Calculated properties

- MgO, Ti-Ga pair (Ti$_{\mathrm{Mg}}$–Ga$_{\mathrm{Mg}}$), charge -1, spin 1, about C2v symmetry, nucleus: O with 5 Mg at 2.05 to 2.15 Å and 1 Ga at 2.18 Å, 4.56 Å from the atom with the most spin, mean of 2 alike: HSE06 hybrid DFT isotropic ¹⁷O hyperfine coupling a 6.13 MHz, axial ¹⁷O hyperfine coupling b (A∥ = a + 2b) 0.55 MHz, quadrupole coupling eQVzz/h of ¹⁷O -0.80 MHz, field-gradient asymmetry η 0.05, net spin on the atom (in its Voronoi cell) -0.009 electrons, net s spin on the atom (in its PAW sphere) -0.001 electrons
- heavily doped AlP (F-43m) with 1.56% substitution of P by Se ([Se] = 3.8×10²⁰ cm⁻³), periodic array of neutral dopants, at the undoped r2SCAN lattice, no spin-orbit coupling: TASK on r²SCAN geometries (remark: not checked against measurements) Fermi level above the conduction band edge (undoped host with as many electrons in jellium) 0.247 eV
- hydrogen-passivated Si(100)-2×1 surface with one H bonded to each dimer Si atom, reaction Si-H* + AlMe2Cl → Si-Me* + AlHMeCl (ligand's swap with surface hydrogen), 1.18 nm² cell: r²SCAN+rVV10 change in the cell's outward dipole (at the transition state, from the surface before the step) 0.03 e Å, Hirshfeld charge of the reacting Si atom (at the transition state) 0.13 e, Hirshfeld charge of the reacting H atom (at the transition state) -0.10 e, Hirshfeld charge of the reacting Al atom (at the transition state) 0.38 e, Hirshfeld charge of the reacting C atom (at the transition state) -0.21 e, change in the cell's outward dipole (after the step, with any gaseous product gone, from the surface before the step) 0.11 e Å
- cyclo[C(CH$_3$)CH$_2$CH$_2$CH$_2$CH$_2$]* → cyclo[C(CH$_3$)CH$_2$CH$_2$CH$_2$CH]* + H* on Rh(100): rev-vdW-DF2 (remark: this method missed its lab check) activation barrier from the adsorbed reactant 0.11 eV
- polar orthorhombic (Pca21) ZrO$_2$ with La on 12.5% of the cation sites and W on 6.25% of the cation sites, stress-free, one quasi-random Zr26La4W2O64 cell: HSE06 on r²SCAN+rVV10 geometries (remark: not checked against measurements) calculated band gap (counting any defect levels) 3.94 eV
- RhSi in Pnma, one Ar atom captured by the Si monovacancy, Ar next to 6 Rh and 4 Si, including the vacancy's formation, Ar taken from Ar gas, removed Si referred to the pure element: PBEsol on rescaled r²SCAN geometries (remark: not checked against measurements) solution energy (without zero-point energy) 7.62 eV, solution energy (with zero-point energy from r2SCAN) 7.66 eV
- formation of SiH$_3$SiH$_2$* and HBr* from Si$_2$H$_6$* and Br* on the silicon-terminated HfSi(210) surface (indexed with b < c < a): harmonic transition-state theory on RPBE//rev-vdW-DF2 (remark: an adsorbate has partly split) log10 of the forward rate constant in s⁻¹ (200 °C, per site at unit coverages) -5.2, log10 of the forward rate constant in s⁻¹ (300 °C, per site at unit coverages) -2.0, log10 of the forward rate constant in s⁻¹ (400 °C, per site at unit coverages) 0.3, log10 of the backward rate constant in s⁻¹ (300 °C, per site at unit coverages) 8.3
- CH$_3$CH$_2$OH(a) → CH$_2$CH$_2$OH(a) + H(a) on the Ir(111) surface with a preadsorbed chlorine density of 7.8 atoms/nm², 1.03 nm² cell: RPBE//rev-vdW-DF2 (remark: the barrier may be too high, as the path starts above the reactants' lowest state; the search may have missed a lower arrangement of the layer) energy of the transition state relative to the gas-phase reactant 2.31 eV, energy of the transition state less that on the clean surface, both relative to the gas 1.38 eV